a fit to the RPA's screening (on r2SCAN's bands) run on Ca4Al2Si2O11 (space group C2, No. 5) finished: range-separation parameter of the model dielectric function = 1.47 Å⁻¹
r2SCAN run on SmMn6Ge6 (space group P6/mmm) finished: formation enthalpy = -0.27 eV per atom
r2SCANh run on TlBa16Cu15O24 (space group Cm, No. 8) finished: formation enthalpy = -1.84 eV per atom
r2SCAN run on Y18Cu6TiSi5S42 (space group R3, No. 146), (11-20) face finished: surface energy per unit area = 0.68 J m-2
r2SCAN+rVV10 run on ordered CuBSe0.5S1.5 (space group C2, No. 5) finished: net spin moment = 0.00 μB per atom
r2SCAN run on chalcopyrite BeGeP2 finished: lowest formation energy of an AB + BA antisite defect pair = 1.00 eV
r2SCAN+U+rVV10 run on MnV2O5 (space group Cmcm, No. 63) finished: cell volume per atom = 11.3 Å³ per atom
G0W0@r2SCAN (with r2SCAN's spin-orbit coupling added) run on K2Sn2S3 (space group P2_1/c, No. 14) finished: calculated direct bandgap Eg,dir (G0W0 with SOC) = 3.16 eV, calculated direct QP gap minus fundamental QP gap (G_0W_0, SOC included) = 0.24 eV
r2SCAN+rVV10 run on Mn4Co5Ga (space group P4/mmm, No. 123) finished: cell volume per atom = 11.5 Å³ per atom
r2SCAN, of the electrons alone, at long wavelengths run on TiW2O8 (space group C2/m, No. 12) (remark: relaxed again to a c axis 6% longer than its try's) finished: birefringence δ = 0.218, RI = 2.145
HSE06 run on Rb2Pt(CN)4 (space group Imma, No. 74) finished: calculated smallest direct gap = 3.19 eV, calculated band gap in the presence of spin-orbit coupling = 3.00 eV
HSE06 run on barite-type BaSeO4 finished: calculated smallest direct gap = 6.20 eV
r2SCAN run on D03 Ta3W, (210) face finished: surface energy per unit area = 3.03 J m-2
r2SCAN run on Bi15Sc16NbO48 (space group P1, No. 1) (remark: the magnetic order is undecided) finished: net spin moment = 0.03 μB per atom
r2SCAN+U run on LiFeSi4O10 (space group P2/c, No. 13) finished: ρ = 2.50 g/cm^3, formation energy with respect to competing phases = 27 meV/atom
r2SCAN run on La2Cu2Sn (space group Cmmm) finished: ρ = 7.16 g/cm^3, formation energy with respect to competing phases = 53 meV/atom, atomization energy per atom = 4.25 eV per atom, density of states at the Fermi level = 0.70 per eV per atom